First-principles data

We ran r²SCAN+rVV10 on bismuth incorporated on the molybdenum sublattice (site 1 of 3) in ordered W₀.₂₅Mo₀.₇₅S₀.₅Se₁.₅ (space group No. 8) (1 in every 6 substituted) and found that its calculated energy of the lowest unoccupied state relative to the highest occupied state is 0.000 eV.
We ran r2SCAN meta-GGA on tin incorporated on the gallium sublattice in 2H-silver gallate (space group No. 194) (with 25% tin) and found that its calculated energy of the lowest unoccupied state relative to the highest occupied state is 0.000 eV.
When Pb6 Se7 Sn1 (space group No. 139) is calculated with DFT (PBEsol), the calculated energy of the lowest unoccupied state relative to the highest occupied state is 0.101 eV.
When Al substituting for Zn (site 3 of 3) in CdHg2Zn3Te6 (space group P3m1) (1 in 9) is calculated with DFT (PBEsol), the calculated energy of the lowest unoccupied state relative to the highest occupied state is 0.000 eV.
We ran HSE06@PBE on a neutral germanium vacancy (site 2 of 2) in Ge3 N8 Zr3 (space group No. 5) (supercell of 28 atoms) and found that its calculated energy of the lowest unoccupied state relative to the highest occupied state is 1.404 eV.
When Pb3 S4 Sn1 (space group No. 123) is calculated with DFT (PBEsol), the calculated energy of the lowest unoccupied state relative to the highest occupied state is 0.000 eV.
When a neutral Ge vacancy in GeSi5 (space group I-4m2) (30-atom cell) is calculated with DFT (PBE), the calculated energy of the lowest unoccupied state relative to the highest occupied state is 0.000 eV.
When ordered InAs₀.₂₅P₀.₇₅ (space group No. 215) is calculated with DFT (PBE), the calculated energy of the lowest unoccupied state relative to the highest occupied state is 0.181 eV.
We ran revPBE on a neutral As-on-Ga antisite (site 3 of 3) in GaAlAs2 (space group P1) (24-atom cell) and found that its calculated energy of the lowest unoccupied state relative to the highest occupied state is 0.126 eV.
We ran PBE+D3(BJ) on Cl substituting for Se (site 1 of 4) in WSSe (space group P3m1) (1 in 12) and found that its calculated energy of the lowest unoccupied state relative to the highest occupied state is 0.000 eV.
We ran PBEsol+D3(BJ) on bismuth incorporated on the cadmium sublattice (3-fold site) in Cd2 Cl1 P1 (space group No. 156) (with 8.33% bismuth) and found that its calculated energy of the lowest unoccupied state relative to the highest occupied state is 0.000 eV.
When Si substituting for Ga (site 4 of 6) in Ga6PAs5 (space group P3m1) (1 in 18) is calculated with HSE06 hybrid DFT, the calculated energy of the lowest unoccupied state relative to the highest occupied state is 0.000 eV.
We ran PBE0@PBE on Cl substituting for O (site 2 of 2) in SnSiO4 (space group C2221) (12.5% Cl) and found that its calculated energy of the lowest unoccupied state relative to the highest occupied state is 2.098 eV, its M_tot per cell is 1 Bohr magnetons and its largest local spin magnetic moment μ_spin is 0.250 Bohr magnetons.
We ran DFT (PBE) on P substituting for Ge in SnGe (space group P63mc) (12.5% P) and found that its calculated energy of the lowest unoccupied state relative to the highest occupied state is 0.000 eV.
When arsenic incorporated on the nitrogen sublattice (site 4 of 6) in Al1 In5 N6 (space group No. 156) (1 in every 24 substituted) is calculated with r2SCAN meta-GGA, the calculated energy of the lowest unoccupied state relative to the highest occupied state is 0.000 eV.
When carbon incorporated on the nitrogen sublattice (next to 4 Sc and 2 Y) in N5 Sc4 Y1 (space group No. 12) (with 10% carbon) is calculated with DFT (PBEsol), the calculated energy of the lowest unoccupied state relative to the highest occupied state is 0.000 eV.
When S2 Sb6 Se3 Te4 (space group No. 1) is calculated with r2SCAN meta-GGA (remark: doubtful: the k-points may have missed a band edge, or a crossing of bands), the calculated energy of the lowest unoccupied state relative to the highest occupied state is 0.158 eV.
When BC8 elemental silicon is calculated with r2SCAN meta-GGA, the calculated energy of the lowest unoccupied state relative to the highest occupied state is 0.000 eV.
When a neutral Se vacancy (site 4 of 7) in W4Se7Te (space group Pm) (24-atom cell) is calculated with GFN1-xTB (tight binding), the calculated energy of the lowest unoccupied state relative to the highest occupied state is 0.054 eV.
We ran r²SCAN0 on Cu1 H2 O5 S1 (space group No. 2) and found that its calculated energy of the lowest unoccupied state relative to the highest occupied state is 5.378 eV and its largest local spin magnetic moment μ_spin is 0.822 Bohr magnetons.
We ran r2SCAN meta-GGA on P substituting for Si (site 7 of 7) in GeSi7C8 (space group P3m1) (4.76% P) and found that its calculated energy of the lowest unoccupied state relative to the highest occupied state is 0.000 eV.
We ran r2SCAN meta-GGA on Mn substituting for Fe in ε-FeSi (space group P213) (25% Mn) (remark: doubtful: the moment doesn't fit the electron count, so bands are partly filled on this k-mesh) and found that its calculated energy of the lowest unoccupied state relative to the highest occupied state is 0.000 eV.
When a neutral native gold interstitial in aurous oxide in the cuprite structure (supercell of 24 atoms) is calculated with DFT (PBEsol), the calculated energy of the lowest unoccupied state relative to the highest occupied state is 0.000 eV.
We ran DFT (PBEsol) on a neutral germanium-on-sulfur antisite in ordered GeS₀.₅Te₀.₅ (space group No. 6) (supercell of 32 atoms) and found that its calculated energy of the lowest unoccupied state relative to the highest occupied state is 0.000 eV.